Calculated properties

Formula  Symmetry  Method  Result
LaYSbTe  R3m, no. 160  r2SCAN+rVV10  ρ × λ (worst axis) 22.1 ×10⁻¹⁶ Ω m²
Fe5Ga2Al  I4/mmm  DFT (r2SCAN)  ρ × λ (worst axis) 14.1 ×10⁻¹⁶ Ω m²; degree of spin polarization of the current 83 %
Rh2HfGa  I4/mmm, no. 139  DFT (r2SCAN)  ρ × λ (worst axis) 89.5 ×10⁻¹⁶ Ω m²
BaIrSb2  R-3m, no. 166  r2SCAN+rVV10  ρ × λ (worst axis) 37.1 ×10⁻¹⁶ Ω m²
Mg2ZnAl2  P4/mbm, no. 127  DFT (r2SCAN)  ρ × λ (worst axis) 15.1 ×10⁻¹⁶ Ω m²
CrFeRu2  Amm2, no. 38  DFT (r2SCAN)  ρ × λ (worst axis) 24.1 ×10⁻¹⁶ Ω m²
ScHfAl6  P4/mmm, no. 123  DFT (r2SCAN)  ρ × λ (worst axis) 15.1 ×10⁻¹⁶ Ω m²
SrSc2Ni9  R-3m, no. 166  DFT (r2SCAN)  ρ × λ (worst axis) 20.3 ×10⁻¹⁶ Ω m²; degree of spin polarization of the current 4 %
URu2Zn  P4/mmm  DFT (r2SCAN)  ρ × λ (worst axis) 24.0 ×10⁻¹⁶ Ω m²; degree of spin polarization of the current 8 %
LaY2Ag6  P6/mmm, no. 191  DFT (r2SCAN)  ρ × λ (worst axis) 16.7 ×10⁻¹⁶ Ω m²
ZrNiGe2  P4/nmm, no. 129  DFT (r2SCAN)  ρ × λ (worst axis) 18.9 ×10⁻¹⁶ Ω m²; degree of spin polarization of the current 17 %
ZnNiTe  R3m  r2SCAN+rVV10  ρ × λ (worst axis) 67.6 ×10⁻¹⁶ Ω m²
AgPd2O4  C2/m  DFT (r2SCAN)  ρ × λ (worst axis) 337 ×10⁻¹⁶ Ω m²
Au3Ga2Bi  Pmmn, no. 59  DFT (r2SCAN)  ρ × λ (worst axis) 21.6 ×10⁻¹⁶ Ω m²
Sc8FeBi2  Immm, no. 71  DFT (r2SCAN)  ρ × λ (worst axis) 41.9 ×10⁻¹⁶ Ω m²
Y2Sc4Ga3N3  C2/c, no. 15  DFT (r2SCAN)  ρ × λ (worst axis) 116 ×10⁻¹⁶ Ω m²
Mg4Au3Zn  P4/mmm, no. 123  DFT (r2SCAN)  ρ × λ (worst axis) 10.5 ×10⁻¹⁶ Ω m²
MnCo2CuN  P4/mmm, no. 123  DFT (r2SCAN)  ρ × λ (worst axis) 21.5 ×10⁻¹⁶ Ω m²; degree of spin polarization of the current -5 %
Sc2Ir5ZnSi2  P4/mbm, no. 127  DFT (r2SCAN)  ρ × λ (worst axis) 74.9 ×10⁻¹⁶ Ω m²
ScPt7Si2  I4/mmm  DFT (r2SCAN)  ρ × λ (worst axis) 27.6 ×10⁻¹⁶ Ω m²
Ag6AlSb  P4/mmm, no. 123  DFT (r2SCAN)  ρ × λ (worst axis) 20.0 ×10⁻¹⁶ Ω m²
Ti2Ni4Zn3  C2/m, no. 12  DFT (r2SCAN)  ρ × λ (worst axis) 39.6 ×10⁻¹⁶ Ω m²
Sc3As2  Pnma, no. 62  DFT (r2SCAN)  ρ × λ (worst axis) 50.3 ×10⁻¹⁶ Ω m²; degree of spin polarization of the current 38 %
TiTa4Mo  C2/m  DFT (r2SCAN)  ρ × λ (worst axis) 10.0 ×10⁻¹⁶ Ω m²